Simulation summary

At the HSE level, an As dangling bond (backed by one As, one Ga and one In) with added SH near the interface of Al2O3 on As-terminated In0.5Ga0.5As(001) (1.3 Å into the In0.5Ga0.5As from interface 2, the lower As-terminated (001) face of In0.5Ga0.5As against Al2O3) (remark: one site in one model; a metastable level; a lower structure may be missing; the passivant doesn't stay bonded at the defect; the defect moves or rebonds away from this site; its depth differs with its charge; this method missed its lab check) shows a (-1/-2) charge transition level above the VBM of In0.5Ga0.5As of 0.49 eV.